formula & symmetry & functional & result \\
\hline
hexagonal Be2La2GeAs & P6_3mc, no. 186 & r2SCAN & density 5.98 g/cm³; energy above competing phases 118 meV/atom; cohesive energy 4.55 eV/atom; states at Fermi level 0.43 per eV per atom \\
orthorhombic Mo2NiO7 & Pbcn, no. 60 & r²SCAN+U+rVV10 & volume 12 Å³ per atom \\
tetragonal VMg4O5 & I4/mmm, no. 139 & r²SCAN+U & largest atomic moment 2.17 μB; magnetisation 0.00 T; lead of parallel spins over the best other order -208 meV per magnetic atom \\
tetragonal NbCrO5 & P4/n, no. 85 & r²SCAN+U+rVV10 & formation energy -2.3 eV per atom \\